Task: estimate the r2SCAN+rVV10 result for C5H8N2O4S (space group P2_1/c, #14).
Answer: electrons per atom (filled shells, C 2p) 2.8, band centre from the valence band top (filled shells, C 2p) -5.27 eV, electrons per atom (filled shells, H 1s) 0.6, band centre from the valence band top (filled shells, H 1s) -7.01 eV, electrons per atom (filled shells, O 2p) 4.9 and band centre from the valence band top (filled shells, O 2p) -3.62 eV

Q: What does DFT (r2SCAN) give for YMnCoSi2 (space group I-4m2, #119)?
A: The formation energy is -0.7 eV per atom.

Q: What does DFT (r2SCAN) give for MnFeAl12 (space group Amm2, #38)?
A: The largest spin moment within a sphere is 1.01 μB.

Task: estimate the DFT (r2SCAN) result for Ti3Cu4Ge4 (space group Immm, #71).
Answer: magnetisation 0.11 T and spin polarisation at Fermi level -11 %

Q: What does DFT (r2SCAN) give for L21 Rh2FeSn?
A: The sizes of spin moments (with spin-orbit coupling, Rh) is 0.31 μB and the sizes of spin moments (with spin-orbit coupling, Fe) is 3.36 μB.

Q: What does DFT (r2SCAN) give for SrMg2Sn4 (space group C2/c, #15)?
A: The formation energy is -0.3 eV per atom.

Q: What does r2SCAN+rVV10 give for SiNCl (space group Pca2_1, #29)?
A: The gap slope with pressure is -67.5 meV/GPa, the calculated gap slope with log volume is 1.84 eV and the hydrostatic bulk modulus is 27.2 GPa.

Q: What does DFT (r2SCAN) give for SrMgAu2Zn2 (space group P-3m1, #164)?
A: The volume is 21 Å³ per atom.

Task: estimate the DFT (r2SCAN) result for Pb2NiPaS5 (space group Cmc2_1, #36).
Answer: hole mass (along a) 3.9 m_e, hole mass (along c) 7.2 m_e and hole mass (along b) 14 m_e

Q: What does r2SCAN+rVV10 give for Nb2PtS6 (space group C2/m, #12)?
A: The interband ε2 (3 eV) is 8.1 and the interband ε2 (5 eV) is 12.

Task: estimate the DFT (r2SCAN) result for CaRh2In9 (space group P6/mmm).
Answer: reflectance (450 nm) 63 %, reflectance (550 nm) 66 %, reflectance (633 nm) 66 % and reflectance (650 nm) 66 %

Q: What does r2SCAN+rVV10 give for C23H16S (space group P-1, #2)?
A: The distance to the next valence band is 0.00 eV.

Task: estimate the DFT (r2SCAN) result for Ca4AlSn3 (space group I4/mcm, #140).
Answer: field gradient Vzz (Ca) 0.87 ×10²¹ V/m², field gradient's asymmetry (Ca) 0.25, quadrupole coupling size (Ca) 0.861 MHz, highest NQR line (Ca) 0.183 MHz, field gradient Vzz (Al) 0.06 ×10²¹ V/m² and field gradient's asymmetry (Al) 0.00

Q: What does DFT (r2SCAN) give for Y2ZnGa8 (space group P4/mmm, #123)?
A: The reflectance (450 nm) is 71 %, the reflectance (550 nm) is 74 %, the reflectance (633 nm) is 72 % and the reflectance (650 nm) is 71 %.

Q: What does r2SCAN+rVV10 give for 2H-niobium diselenide?
A: The mean Bader basin volume (Nb) is 13.9 Å³ and the mean Bader basin volume (Se) is 26.5 Å³.

Q: What does DFT (r2SCAN) give for SrCe(AsO4)2 (space group I-4)?
A: The distance to the next conduction band is 0.01 eV, the hole mass is 11 m_e, the hole density of states mass is 19 m_e, the effective density of valence states at 300 K is 2.1e+21 per cm³ and the distance to the next valence band is 0.00 eV.